DFT results

1. amorphous indium gallium zinc oxide with an atomic ratio of In:Ga:Zn = 2:3:1, Zn atom (bonded to 4 O at 1.85 to 2.02 Å), quenched sample no. 7, free of defects: DFT-r2SCAN (remark: such values missed their lab check; a learned potential made the glass) QCC C_Q for Zn-67 -18.5 MHz, η (EFG) 0.62
2. a-C:H (36 at.% H, C96H54), reaction C=C + HBr → C(Br)-CH of one molecule with one C=C bond, at one 1.34 Å bond picked as typical, with the attacked C bonded to 1 H and 2 C, and the double bond's other C to 3 C at angles of 114° and 123° to the bond, in the product: r²SCAN+rVV10 (remark: the glass is a bond-switching model) Bader effective charge of the C being attacked -0.03 e, atoms-in-molecules charge of the double bond's other C 0.08 e, Bader charge q of the Br from the incoming molecule -0.15 e, atoms-in-molecules (AIM) net charge of the transferred hydrogen 0.00 e
3. bixbyite Y2O3, Mn on Y's site, on the Y site with 6 O neighbours at a mean 2.28 Å, net spin 4 μB at charge 0 and 5 μB at charge -1: DFT-r2SCAN (remark: the carrier changes its orbital on the way; such barriers missed their lab check, and real ones can be far lower) classical electron capture barrier at charge 0 from the configuration coordinate diagram 0.10 eV, Marcus barrier for electron capture in charge state 0 0.09 eV
4. amorphous indium gallium zinc oxide with an atomic ratio of In:Ga:Zn = 3:2:1, O atom (bonded to 2 In and 1 Ga; to 1 In and 2 Ga without the defect; 2.79 Å from the defect) at interstitial H (charge +1; as a hydroxyl; nearest metals In at 2.6 Å, In at 2.7 Å, In at 2.7 Å, Ga at 2.8 Å and In at 3.0 Å): DFT-r2SCAN (remark: not checked against measurements; a learned potential made the glass; without the cell's charged background, about 0.2 eV higher per unit of positive charge; with the core hole its sign may differ) initial-state chemical shift of the O 1s binding energy from its mean in the defect-free film -0.38 eV, initial-state O 1s core-level binding energy shift relative to the same atom in the defect-free structure -0.36 eV
5. w-AlN, Os_Al center, total magnetization (μB): 2 for q = +3, 1 for q = +2: HISS (remark: such values missed their lab check) free-to-bound emission linewidth at 0 K (electron capture in charge state +3) 0.48 eV
6. amorphous In-Zn oxide (In:Zn = 5:1), O atom (bonded to 4 In; 3.11 Å from the defect) at interstitial H (charge -1; as a hydroxyl; nearest metals In at 2.5 Å, In at 2.5 Å, In at 2.6 Å, In at 2.9 Å and In at 2.9 Å): LAK on r²SCAN geometries (remark: such values missed their lab check; a learned potential made the glass; the structure isn't a minimum in HSE06; it may ionize in a larger cell; metals trap two of the electrons, and in HSE06 such forms are almost never as stable as charge +1; includes a lasting rearrangement of the glass) electric quadrupole coupling constant C_Q of the O-17 nucleus 2.24 MHz
7. reaction MoO2I2* + H* → MoO2I* + HI* on the Mo(111) surface: harmonic transition-state theory on RPBE//rev-vdW-DF2 (remark: a bond is so stretched that an adsorbate may be little more than its pieces; no saddle, and the path may rise further) log10 of the forward rate coefficient in s⁻¹ per surface site at 200 °C, for unit coverages of the reactants -10.2, log10 of the forward rate coefficient in s⁻¹ per surface site at 300 °C, for unit coverages of the reactants -6.0, log10 of the forward rate coefficient in s⁻¹ per surface site at 400 °C, for unit coverages of the reactants -3.0
8. amorphous HfO2 with a surface fluorine density of 6.7 nm⁻², surface Hf atom (bonded to 6 O, and to Cl of the adsorbate; 3.9 Å below the adsorbate-free surface's top heavy atom) beside intact adsorbed TiCl4, adsorbate coverage of 0.84 per nm²: PBEsol ΔSCF on r²SCAN+rVV10 geometries (remark: its lab check passed, but had no case like this; one small patch, and a learned potential made the glass; the surface is metastable, as it has a lower form; its calibration, in a metal, may not carry over; a bond of the surface opens; less sure for a transition metal in a compound) BE(Hf 4f7/2) relative to E_vac of the surface prior to adsorption (single-line experimental calibration) 22.04 eV
9. amorphous Ga-Zn oxide (Ga:Zn = 1:2), O atom (neighbours Zn at 1.89 Å (which has 2 O), Zn at 1.92 Å (4 O), Zn at 1.95 Å (4 O); 2.8 Å from the defect) at an O vacancy (charge 0; the missing O was bonded to 4 Zn; nearest metals Zn at 1.4 Å, Zn at 1.4 Å, Zn at 1.7 Å, Zn at 3.1 Å and Zn at 3.4 Å): LAK with a full core hole on r²SCAN geometries (remark: such values missed their lab check; a learned potential made the glass) chemical shift of the O K absorption edge onset vs. the same atom with the defect absent -0.47 eV, change in oxygen K-edge X-ray absorption centroid energy from that of the same atom without the defect -0.22 eV
10. α-quartz SiO2 (P3221), C on Si's site next to Zr on Si's site, in its lowest form at each charge: DFT-r2SCAN (remark: not checked against measurements) V_rel (q = +1, EF = VBM) 16.0 Å³, relaxation volume (charge state +1, electron reservoir at the CBM) 30.9 Å³
11. amorphous InGaZnO4 with 6.9 × 10¹⁴ OH groups/cm², reaction OH* + aniline → NHPh* + H2O (surface group's replacement), computational cell spanning 1.16 nm^2: r²SCAN+rVV10 (remark: not checked against measurements; a higher saddle may lie on the way; one patch of a glass that a learned potential made; other bonds change too; the barrier may be largely the molecule's release from another site; the path ends above the lowest product, and the step's own rise may be far lower) effective activation barrier E_eff (maximum height of any state above any preceding state, desorption included) 1.54 eV
12. balanced reaction PtF6(g) + 3 SiH(CH3)3(g) ⟶ Pt(s) + 3 HF(g) + 3 SiF(CH3)3(g): r²SCAN+rVV10//rev-vdW-DF2 (remark: this method missed its lab check, putting depositions too far uphill) reaction energy from total electronic energies -13.19 eV, Gibbs free energy of reaction at 200 °C and 1 bar partial pressure of each gas -14.31 eV, Gibbs free energy of reaction at 300 °C and 1 bar partial pressure of each gas -14.57 eV, Gibbs free energy of reaction at 400 °C and 1 bar partial pressure of each gas -14.84 eV
13. SiH2I2* → SiH2I* + I* on CoSi2(111), Si-terminated, 6.3 CH2CHCH2 nm⁻² precoverage, periodic surface cell of 1.12 square nanometres: rev-vdW-DF2 (remark: this method missed its lab check on clean surfaces' barriers; the surface itself rearranges; the search may have missed a lower arrangement of the layer; a lower path may have been missed; no saddle, and the path may rise further) Ea along the proposed path (from the adsorbed reactant) 2.19 eV, highest energy on the proposed pathway, relative to the vapour-phase reactant 1.71 eV
14. amorphous In-Ga oxide (In:Ga = 1:1), Ga atom (bonded to 5 O; 3.64 Å from the defect) at interstitial H (charge -1; as H on metal; nearest metals Ga at 1.5 Å, Ga at 2.6 Å, Ga at 2.9 Å, In at 2.9 Å and Ga at 3.0 Å): DFT-r2SCAN (remark: such values missed their lab check; a learned potential made the glass; usually not the lowest form at this charge; includes a lasting rearrangement of the glass) C_Q(⁷¹Ga) 20.8 MHz, η (EFG) 0.24
15. Ni/Ti(0001) (single adatom, 3% biaxial compression): transition-state theory on RPBE with PBEsol's prefactor (remark: not checked against measurements; probably depends on the cell's size; the clean slab's structure differs between functionals; only a scale, as the barrier is under 3 kT) surface-diffusion hop rate per path, lowest-barrier direction, 400 °C 1.9e+11 s⁻¹
16. organosilicate glass (SiCOH) with 25% of the bridging O atoms replaced by CH2 (Si32C16O48H32 supercell), reaction Si-C + CH3OH → Si-OCH3 + H-C of one molecule with one Si-C bond, at the bond with the most stable TS found: r²SCAN+rVV10 (remark: barely checked against measurements; the glass is a bond-switching model; probably about 0.2 eV too low, to judge by coupled cluster on molecules) E_act with respect to the molecule's most favorable state next to the bond 1.75 eV
17. otherwise unpassivated GaSb(110) surface, reaction AsH2* + H* → AsH* + H2(g) (elimination from an adsorbed fragment; the group's H leaves with the other site's H) at two bonded surface atoms (Ga-AsH2 and Sb-H), 1.58 nm² simulation cell: RPBE//r²SCAN+rVV10 (remark: not checked against measurements) ΔE‡ 1.24 eV
18. reaction Rh(cyclo[CCHCHCHCH])* → Rh* + cyclo[CCHCHCHCH]* on Si-terminated MnP-type RhSi(011) (axes b < a < c) precovered with 15.2 Si per nm², periodic surface cell of 1.58 square nanometres: r²SCAN+rVV10//rev-vdW-DF2 (remark: the same calculation in rev-vdW-DF2 missed its lab check on clean surfaces' barriers; the saddle has no imaginary mode on a rigid slab; the surface itself rearranges) Ea,rev (from separately adsorbed products) 0.99 eV, ΔETS relative to the clean surface (gas-phase reference for both) -1.40 eV
19. intermediate in the aqueous oxidation of the Si-Si bond of SiH(OH)-SiH2 in the ring SiH(OH)(SiH2)5 (a cluster model of amorphous silicon) by HO2⁻, 3 further explicit waters, etchant at 1 mol/L, multistep oxidation; at this point: adduct: B3LYP-D4/C-PCM Si-Si bond distance (bond to the leaving group) 2.377 angstrom
20. amorphous In2O3, In atom (bonded to 5 O; 3.25 Å from the defect) at interstitial H (charge -1; as a hydroxyl; nearest metals In at 2.5 Å, In at 2.6 Å, In at 2.6 Å, In at 2.7 Å and In at 3.0 Å): DFT-r2SCAN (remark: not checked against measurements; a learned potential made the glass; it may ionize in a larger cell; metals trap two of the electrons, and in HSE06 such forms are almost never as stable as charge +1; includes a lasting rearrangement of the glass; without the cell's charged background, about 0.2 eV higher per unit of positive charge; with the core hole its sign may differ) initial-state chemical shift of the In 1s binding energy from its mean in the defect-free film 0.25 eV, initial-state In 1s core-level binding energy shift relative to the same atom in the defect-free structure 0.14 eV
21. MoN (Pnma), Na migration by the interstitial mechanism, axes b < c < a: DFT-r2SCAN (remark: not checked against measurements; the perfect host can distort, which makes this less sure) migration energy along [010] 1.53 eV, activation energy for migration in three dimensions 1.99 eV, dissolution energy of Na at the rate-limiting saddle point (reference: bulk sodium) 9.70 eV, true interstitial energy above the ground-state configuration on a host lattice site 0.35 eV, activation energy for migration as a true interstitial, with no stop on a host atom's site 1.18 eV
22. unfunctionalized MgO(100), ordered monolayer of the phosphonic acid C6H7O3P (R-PO(OH)2 → RPO3H* + H*, R = phenyl, H* on a surface anion), 3.25 molecules/nm², 2 per cell: rev-vdW-DF2 (remark: this kind of calculation missed its lab check; such changes were mostly too negative) vacuum level shift ΔE_vac on coating, excluding band bending 0.33 eV
23. first intermediate in the aqueous oxidation of the Si-H bond of Si(SiH3)2(OH)-H (a cluster model of silicon) by peracetic acid with HF, 3 further explicit waters, etchant at 1 mol/L, its parts already together, multistep oxidation; at this point: adduct: B3LYP-D4/C-PCM silicon–hydrogen separation along the bond to the leaving group 1.483 angstrom
24. Ta(CH3)3Cl2* on Al3Ta(110) (Al-terminated) with 7.2 Cl per nm² pre-adsorbed, periodic surface cell of 1.4 square nanometres: rev-vdW-DF2 (remark: the surface itself rearranges; the layer rearranges into a lower form than its reference; the layer has a lower arrangement that the search missed; may include a further rebuilding of the surface) total net Bader charge summed over the adsorbate atoms -0.06 e, change in work function due to adsorption -0.60 eV, highest unscaled harmonic adsorbate frequency ω_max 3022 cm-1
25. ordered In0.5Ga0.5As, As PKA, CuAu-type ordered zincblende, Ga_2In_2 first-neighbour shell, 144 atoms, T = 0 K, direction [0.53 -1 -0.79] at 57° to the closest bond, passing 1.5 Å from the In atom 4.7 Å ahead, one MD run with a 11.9 eV recoil: RPBE on r²SCAN geometries (remark: not checked against measurements) stored energy of the relaxed damage 5.13 eV
26. MoF5···SiCl3 pre-reaction complex for gas-phase abstraction leading to MoF4 + SiCl3F, spin multiplicity 3: r²SCAN-D4//ωB97X-D3(BJ) (remark: not checked against measurements) relative enthalpy at 298 K (vs. separated reactants) -26.4 kJ mol⁻¹
27. outward hydrogen transport at the (111)-oriented palladium surface, 15.1 H atoms per nm² adsorbed (9 per cell), weakest-bound atom only, from its most stable site no deeper than 2.15 Å to the most stable adsorption site, remaining H left on the surface, over-the-barrier only: rev-vdW-DF2 + harmonic transition-state theory (remark: not checked against measurements) log₁₀(k/s⁻¹) at 200 °C 10.3, log₁₀(k/s⁻¹) at 300 °C 10.7, log₁₀(k/s⁻¹) at 400 °C 10.9
28. ordered Hf0.5Zr0.5O2 (Pc), H_i-C_O, O position, neighbour shell 2 Hf + 1 Zr averaging 2.11 Å, spin moment 1 μB at q = 0, 0 μB at q = -1, metastable at q = -1: HISS (remark: one charge is never the lowest (negative U); such barriers missed their lab check, and real ones can be far lower) classical electron capture barrier at charge 0 from the configuration coordinate diagram 0.93 eV, Marcus barrier for electron capture in charge state 0 0.70 eV
29. monoclinic ZrO2, Ta_Zr-Hf_Zr, charge 0, spin 1/2, about C1 symmetry, nucleus: Hf with 7 O at 2.05 to 2.26 Å, part of the defect, 3.45 Å from the atom with the most spin: DFT-HSE06 (remark: hardly checked against measurements for such a metal; the isotropic part lacks core polarization) Hf-177 isotropic HFCC 0.95 MHz, dipolar ¹⁷⁷Hf hyperfine coupling constant T (A∥ = a_iso + 2T) -0.09 MHz
30. wurtzite GaN (P6_3mc), Li_Ga-Al_Ga, total magnetization (μB): 3 for q = +1, 2 for q = 0: HISS (remark: the same atoms are lower as another defect; the spin is unsure) mass-weighted structural difference ΔQ = (Σ mi ΔR_i²)^½ between charge states +1 and 0 1.96 amu^½ Å, largest shift in atomic position between the relaxed +1 and 0 charge states 0.16 angstrom
31. Pd in place of one Al atom 4.4 Å below the Al/Ir-terminated IrAl(110) surface: r²SCAN+rVV10 on rescaled rev-vdW-DF2 geometries (remark: the same calculation in rev-vdW-DF2 missed its lab check on pure metals) substitution energy of Pd for Al relative to bulk Pd and bulk Al 3.46 eV
32. stepped Ru(10-15) with one Ru atom at a depth of 0.8 Å replaced by Mg: BEEF-vdW on rescaled rev-vdW-DF2 geometries (remark: the same calculation in rev-vdW-DF2 missed its lab check on pure metals) substitution energy of Mg for Ru relative to bulk Mg and bulk Ru -0.80 eV, seg. energy (ref. like site at depth 3.9 Å, negative favors this site) -1.21 eV